1. Cu replacing Si at the coincidence heterointerface of the tetragonal polymorph of WSi2, (110) face, and the N-terminated (111) face of TiN, one solute atom per 0.71 nm², matched at 4:9 surface cells, rotated by 0.2°, TiN strained by 1.2% and 0.4%: GGA-PBEsol (remark: not checked against measurements; an idealized interface, with no sites tried inside the TiN) minimum segregation energy over all sites, relative to a substitutional site in bulk WSi2 (negative if bound) -0.01 eV
2. tungsten substituted for silicon at the (103)[010] symmetrical tilt grain boundary in C11b-structured WSi2, one antisite atom per 1.00 nm²: r2SCAN meta-GGA (remark: not checked against measurements) minimum segregation energy over all sites, relative to a substitutional site in bulk WSi2 (negative if bound) -1.80 eV